Compound & Case & Functional & Remark & ⁴⁵Sc quadrupolar coupling constant C$_Q$ [MHz] \\
\hline
AlN & Sc–vacancy complex (Sc$_{Al}$–V$_{Al}$), charge 0, spin 3/2, about Cs symmetry, nucleus: Sc with 4 N at 2.00 to 2.11 Å, part of the defect, 4.44 Å from the atom with the most spin & PBEsol on HSE06 geometries & not checked against measurements & -17.9 \\